YbCN2 in Pnma, No. 62
functional: DFT-HSE06
computed smallest direct gap: 2.54 eV
computed band gap in the presence of spin-orbit coupling: 1.85 eV
computed smallest direct gap including spin–orbit coupling (SOC): 1.94 eV